{"formula": "6-atom Al nanocluster on a single-layer 1T-PtSe2 nanosheet", "case": "lowest-energy isomer identified, without surface reaction", "xc": "HSE06+D3(BJ)//r2SCAN+rVV10", "remark": "the same calculation in r2SCAN+rVV10 missed its lab check; a larger cell may hold a lower, longer shape; rests on an intact structure that is metastable against reacting with the surface", "binding energy per atom against isolated adatoms (positive if bound) [eV]": 0.77, "binding energy per atom against free atoms (positive if bound) [eV]": 2.72, "energy to split into adsorbed clusters of 4 and 2 atoms [eV]": 2.05}
{"formula": "a 3-atom Sb cluster on Si(111), with one H on each top Si atom", "case": "lowest form found, unreacted with the surface", "xc": "rev-vdW-DF2", "remark": "the same calculation in r2SCAN+rVV10 missed its lab check; rests on an intact structure that is metastable against reacting with the surface", "binding energy per atom against isolated adatoms (positive if bound) [eV]": 1.84, "energy to detach one atom as an isolated adatom [eV]": 2.33, "binding energy per atom against free atoms (positive if bound) [eV]": 2.03}
{"formula": "Ir5 cluster on Ta(110)", "case": "lowest-energy isomer identified, without surface reaction", "xc": "GGA-PBEsol", "remark": "the same calculation in r2SCAN+rVV10 missed its lab check", "binding energy per atom against isolated adatoms (positive if bound) [eV]": -0.06, "energy to detach one atom as an isolated adatom [eV]": -0.03, "energy per atom relative to the bulk metal [eV]": -0.52, "binding energy per atom against free atoms (positive if bound) [eV]": 8.89, "energy to split into adsorbed clusters of 3 and 2 atoms [eV]": 0.29}
{"formula": "Ti_3 cluster on the clean RuO2(110) surface", "case": "lowest-energy isomer located, incl. any surface reaction", "xc": "GGA-PBEsol", "remark": "the same calculation in r2SCAN+rVV10 missed its lab check; it reacts with the surface, and a lower structure may well be missing; the slab's magnetism may be an artefact", "binding energy per atom against isolated adatoms (positive if bound) [eV]": 1.29, "energy per atom relative to the bulk metal [eV]": -3.78, "binding energy per atom against free atoms (positive if bound) [eV]": 9.60}
{"formula": "Ta_3 cluster on the bare TiN(111) surface with Ti as the outermost layer", "case": "lowest-energy isomer identified, without surface reaction", "xc": "r2SCAN+rVV10", "remark": "this method missed its lab check; the program warned about an electronic state; the slab's magnetism may be an artefact", "binding energy per atom against isolated adatoms (positive if bound) [eV]": 0.75, "energy to detach one atom as an isolated adatom [eV]": 1.21}
{"formula": "Cu_4 on clean α-Al2O3(0001)", "case": "lowest-energy isomer identified, without surface reaction", "xc": "rev-vdW-DF2", "remark": "the same calculation in r2SCAN+rVV10 missed its lab check; the flat form isn't level", "binding energy per atom against isolated adatoms (positive if bound) [eV]": 1.26, "energy to detach one atom as an isolated adatom [eV]": 1.81, "energy per atom relative to the bulk metal [eV]": 1.27, "binding energy per atom against free atoms (positive if bound) [eV]": 2.33, "energy to split into adsorbed clusters of 2 and 2 atoms [eV]": 0.84}
{"formula": "Pt4 cluster on Al(111)", "case": "lowest-energy isomer identified, without surface reaction", "xc": "r2SCAN+rVV10", "remark": "this method missed its lab check; a larger cell may hold a lower, longer shape; rests on an intact structure that is metastable against reacting with the surface", "binding energy per atom against isolated adatoms (positive if bound) [eV]": 0.11, "energy to detach one atom as an isolated adatom [eV]": -0.03, "energy per atom relative to the bulk metal [eV]": -0.42, "binding energy per atom against free atoms (positive if bound) [eV]": 6.53, "energy to split into adsorbed clusters of 2 and 2 atoms [eV]": 0.21}
{"formula": "Ti3 cluster on Ru(0001)", "case": "lowest-energy isomer identified, without surface reaction", "xc": "GGA-PBEsol", "remark": "the same calculation in r2SCAN+rVV10 missed its lab check", "binding energy per atom against isolated adatoms (positive if bound) [eV]": -0.05, "energy to detach one atom as an isolated adatom [eV]": -0.03, "energy per atom relative to the bulk metal [eV]": -0.86, "binding energy per atom against free atoms (positive if bound) [eV]": 6.69}
{"formula": "Ru_2/ML-WSe2 (ML = monolayer)", "case": "lowest-energy isomer identified, without surface reaction", "xc": "rev-vdW-DF2", "remark": "the same calculation in r2SCAN+rVV10 missed its lab check; rests on an intact structure that is metastable against reacting with the surface; a cluster changed between flat and heaped in this method; the flat form isn't level", "binding energy per atom against isolated adatoms (positive if bound) [eV]": 0.39, "energy to detach one atom as an isolated adatom [eV]": 0.77, "energy per atom relative to the bulk metal [eV]": 4.25, "binding energy per atom against free atoms (positive if bound) [eV]": 2.91}
{"formula": "supported Ag cluster of 5 atoms on α-SiO2(101) (cristobalite) with 4.9 single SiOH/nm²", "case": "lowest-energy isomer identified, without surface reaction", "xc": "r2SCAN+rVV10", "remark": "this method missed its lab check; the flat form isn't level", "binding energy per atom against isolated adatoms (positive if bound) [eV]": 1.25, "energy per atom relative to the bulk metal [eV]": 1.51, "binding energy per atom against free atoms (positive if bound) [eV]": 1.66, "energy to split into adsorbed clusters of 3 and 2 atoms [eV]": 1.51}
{"formula": "Co_5 on graphene", "case": "lowest-energy isomer identified, without surface reaction", "xc": "r2SCAN+rVV10", "remark": "this method missed its lab check", "binding energy per atom against isolated adatoms (positive if bound) [eV]": 1.61, "energy to detach one atom as an isolated adatom [eV]": 2.34, "binding energy per atom against free atoms (positive if bound) [eV]": 2.42, "energy to split into adsorbed clusters of 3 and 2 atoms [eV]": 2.45}
{"formula": "a 2-atom Mo cluster on bare monoclinic HfO2(-111)", "case": "lowest form found, unreacted with the surface", "xc": "rev-vdW-DF2", "remark": "the same calculation in r2SCAN+rVV10 missed its lab check; rests on an intact structure that is metastable against reacting with the surface", "binding energy per atom against isolated adatoms (positive if bound) [eV]": 2.13, "energy to detach one atom as an isolated adatom [eV]": 4.25}
{"formula": "Au5 cluster on Rh(111)", "case": "lowest-energy isomer identified, without surface reaction", "xc": "GGA-PBEsol", "remark": "the same calculation in r2SCAN+rVV10 missed its lab check; a larger cell may hold a lower, longer shape", "binding energy per atom against isolated adatoms (positive if bound) [eV]": 0.29, "energy to detach one atom as an isolated adatom [eV]": 0.50, "energy per atom relative to the bulk metal [eV]": 0.07, "binding energy per atom against free atoms (positive if bound) [eV]": 3.66, "energy to split into adsorbed clusters of 3 and 2 atoms [eV]": 0.65}
{"formula": "a 2-atom Pd cluster on monolayer h-BN", "case": "lowest form found, unreacted with the surface", "xc": "HSE06+D3(BJ)//r2SCAN+rVV10", "remark": "the same calculation in r2SCAN+rVV10 missed its lab check", "binding energy per atom against isolated adatoms (positive if bound) [eV]": 0.17, "energy to detach one atom as an isolated adatom [eV]": 0.35, "binding energy per atom against free atoms (positive if bound) [eV]": 1.15}
{"formula": "W2/W(110)", "case": "lowest-energy isomer identified, without surface reaction", "xc": "RPBE", "remark": "the same calculation in r2SCAN+rVV10 missed its lab check", "binding energy per atom against isolated adatoms (positive if bound) [eV]": 0.10, "energy to detach one atom as an isolated adatom [eV]": 0.20, "energy per atom relative to the bulk metal [eV]": 1.12, "binding energy per atom against free atoms (positive if bound) [eV]": 6.53}
{"formula": "Cu6 cluster on Pt(111)", "case": "lowest-energy isomer identified, without surface reaction", "xc": "r2SCAN+rVV10", "remark": "this method missed its lab check; the program warned about an electronic state", "binding energy per atom against isolated adatoms (positive if bound) [eV]": 0.25, "energy to detach one atom as an isolated adatom [eV]": 0.37, "energy per atom relative to the bulk metal [eV]": 0.15, "binding energy per atom against free atoms (positive if bound) [eV]": 3.98, "energy to split into adsorbed clusters of 4 and 2 atoms [eV]": 0.67, "energy to split into adsorbed clusters of 3 and 3 atoms [eV]": 0.59}